Calculated properties

[LC-ωPBE] Si dangling bond back-bonded to three C atoms near the interface of SiO2 on the polar faces of 4H-SiC (model 3), 0.6 Å into the 4H-SiC from interface 1, the Si face, (0001), of 4H-SiC against SiO2, total charge 0, reaction: Si• + NH3 → Si-NH2 + H (remark: one path at one site in one model; the dangling bond's spin starts on another atom; the bonds that change differ from those named; the released atom ends up bonded, not free; not checked against measurements): energy of the reaction-path starting point relative to the neutral dangling bond and NH3 at infinite separation = -0.83 eV, ΔE_TS vs. DB⁰ + NH3(g) = -0.03 eV, final-state energy on the reaction path, measured from the unreacted neutral dangling bond and isolated NH3 = -2.13 eV